Q: What does r2SCANh give for tetragonal Ca4SiTe2 (I-42d)?
A: The formation enthalpy is -1.30 eV/atom.

Task: estimate the r2SCAN+rVV10 result for tetragonal AuAl3As2Te2 (P-4m2).
Answer: formation enthalpy -0.42 eV/atom